DFT results

r²SCAN-D4//ωB97X-D3(BJ) gives the gas-phase DEA channel Au(NH₃) + e⁻ → Au⁻ + NH₃ (remark: not checked against measurements) a thermochemical threshold at 0 K of -1.54 eV.

r²SCAN+rVV10//rev-vdW-DF2 predicts that Si₂H₆* + Cl* → SiH₃SiH₂* + HCl* on Mo(110) (8.9 Cl/nm² precoverage) (lateral cell area: 1.12 nm²) (remark: the same calculation in rev-vdW-DF2 missed its lab check on clean surfaces' barriers; an adsorbed state may be short-lived; the layer rearranges into a higher form than its reference, and a lower one may exist; only an estimate, as no saddle converged) has an activation energy relative to the separately adsorbed reactants of 1.68 eV and an E_TS − E(separately adsorbed products) of 0.78 eV.

r²SCAN-D4//ωB97X-D3(BJ) gives F atom loss from gaseous PtF₅ to form PtF₄ (remark: not checked against measurements) an energy required to break the bond at T = 0 K of 1.58 eV.

PBEsol on r²SCAN geometries predicts that Si on As's site at the intrinsic stacking fault on (111) in AlAs (space group F-43m) (charge -1) (remark: not checked against measurements) has a dopant segregation energy at the site closest to the fault plane, taken from the side of the polar fault with the lower dopant energy, negative values meaning segregation is favored of 0.023 eV and a dopant segregation energy at the most favorable site near the fault, taken from the side of the polar fault with the lower dopant energy, negative values meaning segregation is favored of -0.003 eV.

r²SCAN+rVV10 predicts that CoCp2 adsorbed on bare amorphous InGaZnO4 (coverage 0.86 per nm², intact) (remark: not checked against measurements; the gap nearly closes, so it's sensitive to the cell and method; one small patch, and a learned potential made the glass) has an adsorption energy, defined as E(adsorbate/surface) − E(surface) − E(free adsorbate) of -1.66 eV.

a collision-limit estimate on r²SCAN-D4//PBE0-D3(BJ) gives the gas-phase reaction Zn(SiMe3)Cl → ZnCl + SiMe3 (remark: not checked against measurements) a log10 k_∞ (s⁻¹), upper bound, 200 °C of -13.1, a log10 k_∞ (s⁻¹), upper bound, 300 °C of -7.6 and a log10 k_∞ (s⁻¹), upper bound, 400 °C of -3.7.

RPBE + Boltzmann transport predicts that Os₂LuSi₂ (space group I4/mmm) (remark: the same calculation in r2SCAN missed its lab check) has a ρ_ph along the a axis at 373 K of 27.9 μΩ cm, a phonon-limited electrical resistivity along c at 373 K of 22.9 μΩ cm and a direction-averaged phonon-limited resistivity at 373 K of 26.0 μΩ cm.

HSE06 on r²SCAN geometries gives an ordered alloy with Fe on 1 of 8 Ga sites in GaN (space group P6₃mc) (WZ structure, P3m1 Ga₇FeN₈ cell, charge state q = 0, tension ∥ [0001], other σ_ij = 0) (remark: not checked against measurements; earlier instabilities weren't tested) an estimated ideal tensile strength σ_ideal at the r2SCAN peak-stress strain of 34.5 GPa.

r²SCAN on HSE06 geometries gives Ti on C's site in C (space group Fd-3m) (charge -1, spin 1/2, about D2d symmetry, nucleus: C with 4 C at 1.54 Å, 4.36 Å from the atom with the most spin, mean of 8 alike) (remark: in a test radical the isotropic part was over 25% off the all-electron value) a ¹³C isotropic hyperfine parameter a_iso of 3.12 MHz and an anisotropic ¹³C HFC A_aniso (A∥ = A_iso + 2A_aniso) of 0.31 MHz.

transition-state theory on rev-vdW-DF2//r²SCAN+rVV10 gives (dimethylamino)dimethyl(3,3,3-trifluoropropyl)silane adsorbed on bare (0001) face of ruthenium (surface cell area 1.01 nm², p = 10 Pa) (remark: this method missed its lab check on desorption) a log10 θ_eq of the intact molecule at 250 °C, neglecting reactions of -4.1.

r²SCAN-D4//ωB97X-D3(BJ) predicts that the gas-phase dissociation SiH3(vinyl) → SiH2(vinyl) + H (remark: not checked against measurements) has an energy required to break the bond at T = 0 K of 3.60 eV.

r²SCAN+rVV10 gives the etch step (*Si)2SiCl2 + Cl2(g) → (*Si)SiCl3 + *SiCl (Cl2 breaking the Si-Si back bond; once the site has reacted with 1 HCl) on Si(111) terminated with one H per outermost Si atom (A = 1.15 nm² per surface cell) (remark: a ligand bridges two atoms, which the equation doesn't show; other bonds change too) a ZPVE correction to ΔE_rxn (product relative to separated reactants) of 0.02 eV.

rev-vdW-DF2 gives the reaction TaCp(CO)4(g) + 2 SiHCl3(g) + 9/2 H2(g) → TaSi2(s) + 5/2 C2H4(g) + 4 CO(g) + 6 HCl(g) (remark: this method missed its lab check, putting depositions too far uphill) an E_elec(products) − E_elec(reactants) of 6.96 eV, a reaction Gibbs energy at 200 °C with all gaseous species at partial pressures of 1 bar of 3.27 eV, a reaction Gibbs energy at 300 °C with all gaseous species at partial pressures of 1 bar of 2.48 eV and a reaction Gibbs energy at 400 °C with all gaseous species at partial pressures of 1 bar of 1.72 eV.

HSE06 on r²SCAN geometries predicts that an O atom (of a hydroxyl; neighbours Ga at 2.00 Å (which has 5 O), In at 2.22 Å (6 O), In at 2.26 Å (5 O); H at 0.983 Å; 0.98 Å from the defect) at interstitial H (charge -1; as a hydroxyl; nearest metals Ga at 2.3 Å, In at 2.4 Å, Zn at 2.7 Å, In at 2.7 Å and Zn at 2.8 Å) in amorphous indium gallium zinc oxide with an atomic ratio of In:Ga:Zn = 2:1:2 (remark: such values missed their lab check; a learned potential made the glass; it may ionize in a larger cell; metals trap two of the electrons, and in HSE06 such forms are almost never as stable as charge +1) has a ¹⁷O quadrupole coupling constant (C_Q) of -4.99 MHz and an EFG asymmetry parameter η of 0.22.

rev-vdW-DF2//r²SCAN+rVV10 predicts that the etch step CHF3(g) → CHF2 (on 1 O) + F (on 2 In) (CHF3 breaking its C-F bond) on bare (111)-oriented bixbyite In₂O₃ surface (1.78 nm² slab model) (remark: not checked against measurements) has a binding energy of the reactant to the surface (negative if bound) of -0.46 eV and an energy of the product state with respect to the non-interacting reactants of -1.93 eV.

DFT-LDA gives a 3-layer stack of WS2 in AbA BcB AbA stacking (sites lettered from the bottom, anions in capitals) (remark: not checked against measurements) a V_2 − V_1 (mean electrostatic potential at each layer's atoms, layers numbered from the bottom) of -65.4 mV and a V_3 − V_2 (mean electrostatic potential at each layer's atoms, layers numbered from the bottom) of 65.4 mV.

DFT (r2SCAN) predicts that an additional O atom in a-Ru₃₇Ta₃₇N₂₆ (in one cell, at the highest saddle of the easiest endless path, with nearby atoms Ru 2.01, Ta 2.01, Ta 2.02 Å away) (remark: a learned potential made the glass) has a partial charge on oxygen from Bader analysis of -1.18 e, a partial atomic volume Ω_O (rough estimate) of 8.8 Å³ and a largest displacement of any host atom (here Ru) of 0.86 Å.

RPBE at r²SCAN's lattice gives a defect pair of carbon substituting for oxygen and carbon substituting for oxygen (CO–CO) in alpha-Al₂O₃ (space group R3̄c) (defect charge -2, C1 point symmetry) a mean bond length d_C–Al over 3 bonds of the defect C whose shortest bond to Al is the longer of the two of 1.914 Å and an avg. C–Al separation (3 Al neighbours, C of the defect nearer to its closest Al) of 1.893 Å.

ωB97M-V with measured sublimation enthalpies and rev-vdW-DF2's formation energy of the solid predicts that the reaction Rh(acac)(CO)2(g) + 2 Al(CH3)2Cl(g) → RhAl(s) + Al(CH3)Cl2(g) + CH3CCC(CH3)O(g) + C2H2(g) + 3 CO(g) + 4 H2(g) (acac: acetylacetonate) (remark: this method missed its lab check) has a reaction enthalpy ΔH at T = 298 K of 4.61 eV.

DFT (r2SCAN) gives the Mg_Si substitutional defect at the (110) twin boundary of MnP-type NiSi (solute concentration per unit boundary area: 1.47 nm⁻²) (remark: not checked against measurements) a minimum E_seg with respect to an equivalent bulk NiSi site (negative if bound) of -0.41 eV.

ωB97M-V//ωB97X-D3(BJ) gives the gas-phase reaction AlHFCl⁻ → AlHCl + F⁻ (remark: not checked against measurements) a reaction energy for dissociation at 0 K of 4.03 eV.

rev-vdW-DF2//r²SCAN+rVV10 gives the reaction ZrI* + F* + HI(g) → ZrI2* + HF(g) at a top Zr atom (originally bonded to 6 F) on β-ZrF4(100) (1.54 nm² cell) (remark: not checked against measurements) a reaction energy ΔE for taking up the ligand of 0.54 eV.

RPBE//rev-vdW-DF2 gives surface-bound I2 on silicon-terminated CoSi₂(111) (remark: the same calculation in rev-vdW-DF2 missed its lab check; some starts fell apart, so it may be short-lived) an energy of adsorption (negative = exothermic) of -0.55 eV and a formation energy with HI(g) and H₂(g) as reference states of -0.47 eV.

transition-state theory on r²SCAN+rVV10 predicts that the etch step CF4(g) → CF3 (on 3 Ti) + F (on 3 Ti) (CF4 breaking its C-F bond) on Ti(0001) at zero adsorbate coverage (A = 1.19 nm² per surface cell) (remark: not checked against measurements; r2SCAN+rVV10's magnetism here may be an artefact) has a log10 of the reaction rate per free site (s⁻¹) from the gas at 1 Torr and 25 °C of -8.1, a log10 of the reaction rate per free site (s⁻¹) from the gas at 1 Torr and 250 °C of -3.1, a log10 of the reaction rate per free site (s⁻¹) from the gas at 1 Torr and 600 °C of -0.2, a log10 of the rate coefficient in s⁻¹ for crossing the activation barrier from the adsorbed state, 25 °C of -0.4 and a log10 of the rate coefficient in s⁻¹ for crossing the activation barrier from the adsorbed state, 250 °C of 5.2.